VPd8Cu2 (space group C2/m) by DFT (r2SCAN) -> shortest Pd–Cu distance 2.64 Å, shortest V–Pd distance 2.67 Å, d<sub>NN</sub>(Pd–Pd) 2.69 Å
Sc<sub>5</sub>CoGa<sub>2</sub> (space group Pbam) by DFT (r2SCAN) -> shortest Sc–Co distance 2.61 Å, shortest Sc–Ga distance 2.81 Å
YAlS<sub>3</sub> (space group R-3) by DFT (r2SCAN) -> shortest Al–S distance 2.42 Å, shortest Y–S distance 2.68 Å
LaMg<sub>3</sub>Pd<sub>2</sub> (space group P6/mmm) by DFT (r2SCAN) -> shortest Mg–Pd distance 2.74 Å, shortest La–Pd distance 3.16 Å
BaMg2Pb2 (space group P4/nmm) by DFT (r2SCAN) -> shortest Mg–Pb distance 2.84 Å, shortest Ba–Mg distance 3.80 Å
ordered K<sub>0.5</sub>Li<sub>0.5</sub>I (space group Cmcm) by r2SCAN+rVV10 -> shortest Li–I distance 2.73 Å, shortest K–I distance 3.50 Å
CsAmW<sub>2</sub>O<sub>8</sub> (space group C2/c) by DFT (r2SCAN) -> shortest W–O distance 1.77 Å, shortest Am–O distance 2.38 Å, shortest Cs–O distance 2.98 Å
CaLa<sub>3</sub>Co<sub>8</sub>P<sub>8</sub> (space group P4/mmm) by DFT (r2SCAN) -> shortest Co–P distance 2.20 Å, shortest Ca–P distance 2.99 Å, shortest La–P distance 3.15 Å